{"compound": "Mn₂GeIn", "space_group": "P4/mmm, #123", "method": "PBEsol+SOC", "density of states within about 0.2 eV of the Fermi level [states/eV per atom]": 0.607, "largest spin moment on one atom [μB]": 1.934, "largest orbital moment on one atom, in size [μB]": 0.024}
{"compound": "TiSi2", "space_group": "P6422", "method": "GGA-PBEsol", "density of states within about 0.2 eV of the Fermi level [states/eV per atom]": 0.413, "shear modulus (Hill average) [GPa]": 123.2, "Young's modulus (Hill average) [GPa]": 292.2, "elastic constant C11 [GPa]": 341.3, "elastic constant C12 [GPa]": 58.32, "elastic constant C13 [GPa]": 45.48, "observed": "TiSi2 (Fddd): shear modulus = 115 GPa, Young's modulus = 258.9 GPa (293 K)"}
{"compound": "NiLa₃O", "space_group": "Pm3̄m, #221", "method": "MVS", "density of states within about 0.2 eV of the Fermi level [states/eV per atom]": 1.324}
{"compound": "Al₃In₂NSb₄", "space_group": "R3m, #160", "system": "on the lattice of In2Ga3NSb4", "method": "SOGGA", "density of states within about 0.2 eV of the Fermi level [states/eV per atom]": 0.208}
{"compound": "Al₂NbZr₃C₂", "space_group": "P3m1, #156", "system": "+2% biaxial strain in the (0001) plane", "method": "HSE06 hybrid DFT", "density of states within about 0.2 eV of the Fermi level [states/eV per atom]": 0.244}
{"compound": "Al₂Mn", "space_group": "P4/mmm, #123", "method": "r2SCAN meta-GGA", "density of states within about 0.2 eV of the Fermi level [states/eV per atom]": 0.438, "mean Fermi velocity [10⁵ m/s]": 5.073, "spin polarisation near the Fermi level [%]": -25.64, "largest spin moment on one atom [μB]": 2.232}
{"compound": "BiNi₆Ti", "space_group": "P4/mmm, #123", "method": "r2SCAN meta-GGA", "density of states within about 0.2 eV of the Fermi level [states/eV per atom]": 0.520}
{"compound": "CuRh₄Sc₅", "space_group": "P4/mmm, #123", "method": "vdW-DF-C09", "density of states within about 0.2 eV of the Fermi level [states/eV per atom]": 0.440}
{"compound": "Sc2TiCu", "space_group": "P4/mmm", "system": "-1.5% uniaxial strain along [001]", "method": "r2SCAN meta-GGA", "density of states within about 0.2 eV of the Fermi level [states/eV per atom]": 1.161, "mean Fermi velocity [10⁵ m/s]": 2.389, "energy relative to the unstrained cell [meV/atom]": 0.778, "uniaxial stress, positive in tension [GPa]": -0.835}
{"compound": "Ta3Zr2Fe2", "space_group": "C2/m", "system": "-1.2% biaxial strain in the (001) plane", "method": "SCAN+rVV10", "density of states within about 0.2 eV of the Fermi level [states/eV per atom]": 0.775}
{"compound": "Y2Ga2Ge2N", "space_group": "I4/mmm", "system": "on the lattice of Y2Sc2Ge2N", "method": "r2SCAN meta-GGA", "density of states within about 0.2 eV of the Fermi level [states/eV per atom]": 0.297}
{"compound": "ScHf₃P₂", "space_group": "P4̄m2, #115", "method": "rSCAN", "density of states within about 0.2 eV of the Fermi level [states/eV per atom]": 0.657}
{"compound": "CuNiCo₂", "space_group": "P4mm, #99", "method": "HISS", "density of states within about 0.2 eV of the Fermi level [states/eV per atom]": 0.341, "spin polarisation near the Fermi level [%]": -45.80, "largest spin moment on one atom [μB]": 2.146}
{"compound": "Al₅NiAgRh", "space_group": "P3m1, #156", "method": "DFT-LDA", "density of states within about 0.2 eV of the Fermi level [states/eV per atom]": 0.247}
{"compound": "MgCu₄Zr", "space_group": "F4̄3m, #216", "method": "SCAN", "density of states within about 0.2 eV of the Fermi level [states/eV per atom]": 0.385}
{"compound": "TiInTe₂", "space_group": "P4/mmm, #123", "method": "r2SCAN+SOC", "density of states within about 0.2 eV of the Fermi level [states/eV per atom]": 0.478, "largest spin moment on one atom [μB]": 1.618, "largest orbital moment on one atom, in size [μB]": 0.012}
{"compound": "Cu6SiGe", "space_group": "Pmm2", "system": "-3% uniaxial strain along [100], other dimensions held", "method": "r2SCAN meta-GGA", "density of states within about 0.2 eV of the Fermi level [states/eV per atom]": 0.258, "energy relative to the unstrained cell [meV/atom]": 9.531, "uniaxial stress, positive in tension [GPa]": -8.452}
{"compound": "ZrTa3Pt2Ge4", "space_group": "Cm", "method": "r2SCAN meta-GGA", "density of states within about 0.2 eV of the Fermi level [states/eV per atom]": 0.348}
{"compound": "Nb3Ir", "space_group": "Pm-3n", "system": "-1.2% biaxial strain in the (111) plane", "method": "rMS-RPBEl", "density of states within about 0.2 eV of the Fermi level [states/eV per atom]": 0.639, "energy relative to the unstrained cell [meV/atom]": 5.623, "mean in-plane stress, positive in tension [GPa]": -4.244}
{"compound": "Li₂IrMg", "space_group": "I4/mmm, #139", "method": "LAK", "remark": "doubtful: the k-mesh, or the interpolation on it, may be too coarse", "density of states within about 0.2 eV of the Fermi level [states/eV per atom]": 0.483, "mean Fermi velocity [10⁵ m/s]": 4.458}
{"compound": "Ta₃TeSe₅", "space_group": "Cm, #8", "method": "rVV10", "remark": "doubtful", "density of states within about 0.2 eV of the Fermi level [states/eV per atom]": 0.410}
{"compound": "rock-salt HgO", "space_group": "Fm-3m", "system": "at 8 GPa", "method": "MS1", "density of states within about 0.2 eV of the Fermi level [states/eV per atom]": 0.368, "mean Fermi velocity [10⁵ m/s]": 3.296}
{"compound": "Ir₆AgNi", "space_group": "P4/mmm, #123", "method": "HSE06 hybrid DFT", "density of states within about 0.2 eV of the Fermi level [states/eV per atom]": 0.619, "spin polarisation near the Fermi level [%]": -30.94, "shear modulus (Hill average) [GPa]": 123.6, "Young's modulus (Hill average) [GPa]": 325.9, "elastic constant C11 [GPa]": 419.5, "elastic constant C12 [GPa]": 248.5}
{"compound": "TiNb2Al", "space_group": "P42/mmc", "method": "HISS", "density of states within about 0.2 eV of the Fermi level [states/eV per atom]": 0.854}